DFT results

Q: What does transition-state theory on HSE06-D3(BJ)//r2SCAN+rVV10 give for the reaction O-H* + InMe3 → O-InMe2* + CH4 (InMe3 = trimethylindium) on amorphous Al2O3 surface with an OH density of 7.2 nm⁻² (1.11 nm² cell, gas at 10 Pa) (remark: r2SCAN+rVV10 missed its lab check on sticking probabilities; includes a surface proton's move; one patch of a glass that a learned potential made; the slab has a lower form; with estimated vibrations)?
A: The log10(r_net / s⁻¹) per site at 150 °C, competing reactions neglected is 4.3, the log10(r_net / s⁻¹) per site at 250 °C, competing reactions neglected is 4.3, the log10(r_net / s⁻¹) per site at 350 °C, competing reactions neglected is 4.2 and the log10(r_net / s⁻¹) per site at 450 °C, competing reactions neglected is 4.1.

Q: What does transition-state theory on ωB97M-V//r2SCAN+rVV10 give for the reaction O-H* + Mo(cht)(CO)3 → O-Mo(CO)3(cht·H)* (Mo(cht)(CO)3 = tricarbonyl(cycloheptatriene)molybdenum) at a full inhibitor layer of acetic acid (bound by AcOH + OH* → C2H3O2* + H2O; 3.4 per nm²) on amorphous SiO2 surface with an OH density of 4.1 nm⁻² (1.45 nm² cell, gas at 10 Pa) (remark: not checked against measurements; one patch of a glass that a learned potential made; the product can fall back, so it assumes a further step that takes 1 s; the slab has a lower form; with estimated vibrations)?
A: The log10(r_net / s⁻¹) per site at 150 °C, competing reactions neglected is -22.1, the log10(r_net / s⁻¹) per site at 250 °C, competing reactions neglected is -20.6 and the log10(r_net / s⁻¹) per site at 350 °C, competing reactions neglected is -19.5.

Q: What does transition-state theory on optB88-vdW//r2SCAN+rVV10 give for the reaction Ru(EtCp)2 → C14H17Ru* + H* (by C-H scission; Ru(EtCp)2 = bis(ethylcyclopentadienyl)ruthenium) at a full inhibitor layer of butanal (bound by butanal → C4H7O* + ½ H2; 3.8 per nm²) on clean Ru(0001) surface (1.57 nm² cell, gas at 10 Pa) (remark: not checked against measurements; assumes that the H is carried off; the inhibitors move aside, over an unknown barrier; with estimated vibrations)?
A: The log10(r_net / s⁻¹) per site at 150 °C, competing reactions neglected is -6.8, the log10(r_net / s⁻¹) per site at 250 °C, competing reactions neglected is -5.8 and the log10(r_net / s⁻¹) per site at 350 °C, competing reactions neglected is -5.1.

Q: What does transition-state theory on HSE06-D3(BJ)//r2SCAN+rVV10 give for the reaction Ru(PhEt)(Et-chd) → Ru(PhEt)* + Et-chd (Ru(PhEt)(Et-chd) = (1-ethyl-1,4-cyclohexadiene)(ethylbenzene)ruthenium) at a full inhibitor layer of acetylacetone (enol) (bound by Hacac + NH2* → C5H7O2* + NH3; 3.4 per nm²), less one molecule per cell, on amorphous Si3N4 with 4.3 NH2 and 4.3 NH per 100 Å² of surface (1.16 nm² cell, gas at 10 Pa) (remark: not checked against measurements; from a constrained structure, not a true saddle; its edge-sharing tetrahedra may be unusually reactive; its electronic state is in doubt; one patch of a glass that a learned potential made; the slab has a lower form; with estimated vibrations)?
A: The log10(r_net / s⁻¹) per site at 150 °C, competing reactions neglected is -22.9, the log10(r_net / s⁻¹) per site at 250 °C, competing reactions neglected is -17.5 and the log10(r_net / s⁻¹) per site at 350 °C, competing reactions neglected is -13.9.

Task: estimate the transition-state theory on r2SCAN+rVV10 result for the reaction [CHO2]* + Hf(NMe2)4 → NMe2* + [CHO2]Hf(NMe2)3* (Hf(NMe2)4 = tetrakis(dimethylamido)hafnium) at a full inhibitor layer of HCOOH (bound by HCOOH → CHO2* + ½ H2; 7.4 per nm²), less one molecule per cell, on clean W(110) surface (1.48 nm² cell, gas at 10 Pa) (remark: not checked against measurements; an unconfirmed saddle; the product can fall back, so it assumes a further step that takes 1 s; with estimated vibrations).
Answer: log10(r_net / s⁻¹) per site at 150 °C, competing reactions neglected -16.9, log10(r_net / s⁻¹) per site at 250 °C, competing reactions neglected -15.1 and log10(r_net / s⁻¹) per site at 350 °C, competing reactions neglected -15.3

Task: estimate the transition-state theory on r2SCAN+rVV10 result for the reaction nPrCOOH → C4H7O2* + H* (by C-H scission; nPrCOOH = butanoic acid) on clean Mo(110) surface (1.12 nm² cell, gas at 10 Pa) (remark: this method missed its lab check on sticking probabilities; assumes that the H is carried off; with estimated vibrations).
Answer: log10(r_net / s⁻¹) per site at 150 °C, competing reactions neglected 4.4, log10(r_net / s⁻¹) per site at 250 °C, competing reactions neglected 4.4, log10(r_net / s⁻¹) per site at 350 °C, competing reactions neglected 4.4 and log10(r_net / s⁻¹) per site at 450 °C, competing reactions neglected 4.3

Task: estimate the transition-state theory on optB88-vdW//r2SCAN+rVV10 result for the reaction Et2S → C2H5S* + C2H5* (Et2S = diethyl sulfide) on bare (100) face of TiN (1.16 nm² cell, gas at 10 Pa) (remark: r2SCAN+rVV10 missed its lab check on sticking probabilities; the product can fall back, so it assumes a further step that takes 1 s).
Answer: log10(r_net / s⁻¹) per site at 150 °C, competing reactions neglected 1.1, log10(r_net / s⁻¹) per site at 250 °C, competing reactions neglected 1.2, log10(r_net / s⁻¹) per site at 350 °C, competing reactions neglected -0.4 and log10(r_net / s⁻¹) per site at 450 °C, competing reactions neglected -2.0

Q: What does transition-state theory on r2SCAN+rVV10 give for the reaction SiH2(NEt2)2 → SiH(NEt2)2* + H* (SiH2(NEt2)2 = bis(diethylamino)silane) on clean Cu(111) surface (1.48 nm² cell, gas at 10 Pa) (remark: this method missed its lab check on sticking probabilities; assumes that the H is carried off)?
A: The log10(r_net / s⁻¹) per site at 150 °C, competing reactions neglected is 4.3, the log10(r_net / s⁻¹) per site at 250 °C, competing reactions neglected is 4.2, the log10(r_net / s⁻¹) per site at 350 °C, competing reactions neglected is 4.2 and the log10(r_net / s⁻¹) per site at 450 °C, competing reactions neglected is 4.2.

Q: What does transition-state theory on optB88-vdW//r2SCAN+rVV10 give for the reaction HfCl4 → HfCl3* + Cl* at a full inhibitor layer of butanal (bound by butanal → C4H7O* + H*; 3.8 per nm²), less one molecule per cell, on clean (001) surface of C54-TiSi2 (1.57 nm² cell, gas at 10 Pa) (remark: not checked against measurements; other bonds change too; the inhibitors move aside, over an unknown barrier; the product can fall back, so it assumes a further step that takes 1 s; the slab has a lower form; with estimated vibrations)?
A: The log10(r_net / s⁻¹) per site at 150 °C, competing reactions neglected is 4.1, the log10(r_net / s⁻¹) per site at 250 °C, competing reactions neglected is 3.8 and the log10(r_net / s⁻¹) per site at 350 °C, competing reactions neglected is 3.0.

Task: estimate the transition-state theory on r2SCAN+rVV10 result for the reaction O-H* + Ru(EtCp)2 → O-Ru(EtCp)* + EtCpH (Ru(EtCp)2 = bis(ethylcyclopentadienyl)ruthenium) at a full inhibitor layer of bis(dimethylamino)dimethylsilane (bound by SiMe2(NMe2)2 + H* → SiC4H12N* + C2H7N; 1.7 per nm²) on amorphous HfO2 surface with an OH density of 6.7 nm⁻² (1.19 nm² cell, gas at 10 Pa) (remark: not checked against measurements; a surface atom is drawn up, over an unknown barrier; an unconfirmed saddle; one patch of a glass that a learned potential made; the separated products may be too high; with estimated vibrations).
Answer: log10(r_net / s⁻¹) per site at 150 °C, competing reactions neglected -38.8, log10(r_net / s⁻¹) per site at 250 °C, competing reactions neglected -31.7 and log10(r_net / s⁻¹) per site at 350 °C, competing reactions neglected -26.9

Task: estimate the transition-state theory on rev-vdW-DF2//r2SCAN+rVV10 result for the reaction [C5H7O2]* + MoO2Cl2 → Cl* + [C5H7O2]MoO2Cl* at a full inhibitor layer of acetylacetone (enol) (bound by Hacac → C5H7O2* + ½ H2; 2.7 per nm²) on clean Co(0001) surface (1.47 nm² cell, gas at 10 Pa) (remark: not checked against measurements; a structure isn't fully relaxed; from a constrained structure, not a true saddle; the adsorbed precursor is ionized, so this holds only at about one per cell; the product can fall back, so it assumes a further step that takes 1 s; with estimated vibrations).
Answer: log10(r_net / s⁻¹) per site at 250 °C, competing reactions neglected -11.4, log10(r_net / s⁻¹) per site at 400 °C, competing reactions neglected -11.9 and log10(r_net / s⁻¹) per site at 550 °C, competing reactions neglected -12.1

Q: What does transition-state theory on optB88-vdW//r2SCAN+rVV10 give for the reaction [C6H6N]* + Ti(NMe2)4 → NMe2* + [C6H6N]Ti(NMe2)3 (Ti(NMe2)4 = tetrakis(dimethylamido)titanium) at a full inhibitor layer of aniline (bound by aniline + OH* → C6H6N* + H2O; 2.7 per nm²), less one molecule per cell, on amorphous TiO2 with 4.1 OH per nm² (1.46 nm² cell, gas at 10 Pa) (remark: not checked against measurements; no saddle was found; one patch of a glass that a learned potential made; the products lie above the transition state; with estimated vibrations)?
A: The log10(r_net / s⁻¹) per site at 150 °C, competing reactions neglected is -0.4, the log10(r_net / s⁻¹) per site at 250 °C, competing reactions neglected is 2.7 and the log10(r_net / s⁻¹) per site at 350 °C, competing reactions neglected is 2.8.

Q: What does transition-state theory on rev-vdW-DF2//r2SCAN+rVV10 give for the reaction O-H* + Hf(OiPr)4 → O-Hf(OiPr)3* + iPrOH (Hf(OiPr)4 = tetraisopropoxohafnium) on Mo native oxide, modeled as a-MoO3 with 4.1 OH/nm² (1.46 nm² cell, gas at 10 Pa) (remark: this method missed its lab check on sticking probabilities; an upper limit; includes a rearrangement of the surface; no saddle was found; one patch of a glass that a learned potential made; with estimated vibrations)?
A: The log10(r_net / s⁻¹) per site at 150 °C, competing reactions neglected is 4.1, the log10(r_net / s⁻¹) per site at 250 °C, competing reactions neglected is 4.1, the log10(r_net / s⁻¹) per site at 350 °C, competing reactions neglected is 4.0 and the log10(r_net / s⁻¹) per site at 450 °C, competing reactions neglected is 3.9.

Q: What does transition-state theory on HSE06-D3(BJ)//r2SCAN+rVV10 give for the reaction O-H* + Hf(MeCp)2Me2 → O-Hf(MeCp)2Me* + CH4 (Hf(MeCp)2Me2 = dimethylbis(methylcyclopentadienyl)hafnium) on amorphous Ta2O5 surface with an OH density of 4.7 nm⁻² (1.27 nm² cell, gas at 10 Pa) (remark: r2SCAN+rVV10 missed its lab check on sticking probabilities; one patch of a glass that a learned potential made; the saddle covers only part of the step; the slab has a lower form)?
A: The log10(r_net / s⁻¹) per site at 150 °C, competing reactions neglected is 4.1, the log10(r_net / s⁻¹) per site at 250 °C, competing reactions neglected is 4.1, the log10(r_net / s⁻¹) per site at 350 °C, competing reactions neglected is 4.0 and the log10(r_net / s⁻¹) per site at 450 °C, competing reactions neglected is 4.0.

Q: What does transition-state theory on ωB97M-V//r2SCAN+rVV10 give for the reaction OH* + AcOH → OAc* + H2O (AcOH = acetic acid) on hydroxylated (-111) surface of monoclinic ZrO2, with 4.5 bridging OH groups per nm² (1.33 nm² cell, gas at 10 Pa) (remark: r2SCAN+rVV10 missed its lab check on sticking probabilities; an upper limit; includes a rearrangement of the surface; no saddle was found; the product isn't quite the equation's)?
A: The log10(r_net / s⁻¹) per site at 150 °C, competing reactions neglected is 4.5, the log10(r_net / s⁻¹) per site at 250 °C, competing reactions neglected is 4.5, the log10(r_net / s⁻¹) per site at 350 °C, competing reactions neglected is 4.4 and the log10(r_net / s⁻¹) per site at 450 °C, competing reactions neglected is 4.4.